DFT results

Calculations on the (11-20) surface of Al2NP (R3m) (5.2 Å film) with DFT-HSE06 yield a valence band maximum below the vacuum level of 5.8 eV.
Calculations on Pb substituting for Pt in L10 PtPd (P4/mmm) (under -0.5% of biaxial strain in the (001) plane, 6.25% Pb) with DFT-PBEsol (remark: doubtful) yield a mean density of states in a window of roughly ±0.4 eV centred on EF of 1.391 states/eV per atom.
With HSE06@PBE, we obtain for a (11-20) slab of LiInAsCl (R3m) (d_slab = 4.2 Å) a computed electronic band gap of 2.9 eV.
With DFT-PBE, we obtain for a copper-on-zinc substitution in Mg2CdZnO4 (P4mm) (substituted fraction x = 1/4) a length of lattice vector a of 3.107 Å, a lattice parameter c of 9.266 Å, an avg. dopant–NN distance (5 neighbors) of 2.174 Å and a relative change in mean atomic volume of 1.343 %.